Simulation summary

CuAlSeS [Cc] by rev-vdW-DF2 (remark: doubtful: it includes the strain energy of another functional's geometry) => energy of mixing from CuAlSe2 and CuAlS2 in the I-42d structure 5.143 meV/atom
ordered CuAlSe0.5S1.5 [C2] by r²SCAN+SOC => energy of mixing from CuAlSe2 and CuAlS2 in the I-42d structure 5.345 meV/atom